First-principles data

formula; symmetry; case; method; result
MnNiP; P-62m; +3% biaxial strain in the (0001) plane; RPBE; "mean density of states in a window of roughly ±0.2 eV centred on EF 0.688 states/eV per atom; near-EF spin polarization -71.23 %; largest local magnetic moment (spin contribution) 2.296 Bohr magnetons"
NbSiC2; P3m1; -; PET-MAD-S 1.6 (machine-learned potential); mean atomic volume 12.2 Å³ per atom